We ran RS-DDH+SOC on YScCu2Te4 in P2/m and found that its computed band gap is 0.42 eV.
When CuIr2Ag in P4/mmm, tetragonal (in the unit cell of RuIr2Cu) is calculated with r2SCAN+rVV10, the density of states within about 0.2 eV of the Fermi level is 1.471 states/eV per atom and the mean Fermi velocity is 3.164 10⁵ m/s.
We ran M06-SX on Al3Ru2Rh in P4/mmm, tetragonal and found that its computed band gap is 0.00 eV.
When SnIn2Sb in R3m, rhombohedral is calculated with MACE-MPA-0 (machine-learned potential), the elastic constant C44 is 11.66 GPa, the Poisson's ratio (Hill average) is 0.382, the longitudinal speed of sound in a polycrystal is 2.579 km/s, the transverse speed of sound in a polycrystal is 1.125 km/s and the elastic Debye temperature is 121.2 K.
We ran PBEsol on In2C in P63/mmc and found that its volume is 18.6 Å³ per atom.
We ran TM on bronze-phase TiO2 ([010] axis strained by +1%, remaining dimensions unchanged) and found that its energy relative to the unstrained cell is 0.988 meV/atom and its uniaxial stress, positive in tension is 3.285 GPa.
When In4SeS3 in Cm (-0.5% biaxial strain in the (100) plane) is calculated with r2SCAN+D3(BJ), the energy relative to the unstrained cell is 0.402 meV/atom and the mean in-plane stress, positive in tension is -0.475 GPa.
When SnCaAg2Cl6 in R3, rhombohedral is calculated with HSE06, the energy of formation is -1.31 eV per atom.
When SnCu4Pd in F-43m, cubic is calculated with PBEsol, the bulk modulus is 146 GPa.
We ran r2SCAN+SOC on Sc2Ru3Sn in Cmmm and found that its volume is 16.3 Å³ per atom.
We ran HSE06 on RbTl2CO3F in P21/m and found that its highest zone-centre vibration of the computed cell is 1465 cm⁻¹.
We ran PBEsol on CdZnMgO3 in P1, triclinic (remark: without LO-TO splitting) and found that its top optical phonon is 538 cm⁻¹.
When Al3NiW2 in R-3m, rhombohedral ([0001] axis strained by -4.5%, remaining dimensions unchanged) is calculated with OFR2, the density of states within about 0.2 eV of the Fermi level is 0.380 states/eV per atom, the energy relative to the unstrained cell is 46.50 meV/atom and the uniaxial stress, positive in tension is -25.26 GPa.
When RuMoNbTi in F-43m, cubic is calculated with r²SCAN, the density of states within about 0.2 eV of the Fermi level is 0.767 states/eV per atom and the mean Fermi velocity is 4.153 10⁵ m/s.
We ran PBEsol on ScB2C2 in I4/mcm, tetragonal and found that its bulk modulus is 191 GPa.
When Pd2LaMgLi in I-4m2, tetragonal (+1.6% [100] uniaxial strain) is calculated with OFR2, the density of states within about 0.2 eV of the Fermi level is 0.481 states/eV per atom, the energy relative to the unstrained cell is 0.701 meV/atom and the uniaxial stress, positive in tension is 0.986 GPa.
We ran HSE06 on Rb4H4TeS3 in Cm and found that its computed smallest direct gap is 2.252 eV.
We ran r²SCAN on CsPdO6Br in P312 and found that its lowest optical phonon at the zone centre (negative if imaginary) is 52.28 cm⁻¹.
When ZnZr2N in C2/m, monoclinic is calculated with HSE06, the density of states within about 0.4 eV of the Fermi level is 0.363 states/eV per atom and the highest zone-centre vibration of the computed cell is 529.6 cm⁻¹.
When TlKRb2I4 in P2/m, monoclinic (+2.4% [100] uniaxial strain) is calculated with PBEsol, the volume is 45.4 Å³ per atom.
When Ir4P4Te3S in R3, rhombohedral is calculated with HSE06, the highest zone-centre vibration of the computed cell is 417.9 cm⁻¹ and the energy of mixing from IrPTe and IrPS in the P213 structure is 67.09 meV/atom.
We ran optB88-vdW on Mg2V2O7 in C2/m (remark: doubtful: it includes the strain energy of another functional's geometry) and found that its energy of formation is -2.89 eV per atom. In experiments on Mg2V2O7 (phase not stated), the formation enthalpy is -2836 kJ/mol (298 K).
We ran r²SCAN on NaK3Te4O10 in Pm, monoclinic and found that its computed band gap is 2.37 eV.
We ran PET-OMAD-S (machine-learned potential) on Zn2PbRbCsS4 in Cm, monoclinic and found that its elastic Debye temperature is 207.4 K.